DFT results

| Formula | Theory | Remark | Shortest Ta-Si distance (adsorbate Ta, surface Si) [Å] | Minimum Ta(ads)-Ta(surf) bond distance [Å] | Shortest Br-Ta distance (adsorbate Br, surface Ta) [Å] | Longest Ta-Br bond length in the adsorbate [Å] |
|---|---|---|---|---|---|---|
| TaBr₃ on Si-terminated TaSi₂(101̄2) | rev-vdW-DF2 | the surface itself rearranges | 2.58 | 2.96 | 2.72 | 2.65 |